Experimentally, BaS (Fm-3m) has a = 6.37 Å (rocksalt, 298 K) and a density of 4.33 g/cm³ (x-ray). DFT (PBEsol) gives rock-salt BaS in Fm-3m a lattice parameter a of 6.349 Å, a density ρ of 4.396 g/cm^3, a ⟨dNN⟩ of 3.175 Å, a shortest Ba–neighbor distance in the first coordination shell of 3.175 Å and a longest center-to-vertex distance in the Ba coordination polyhedron of 3.175 Å.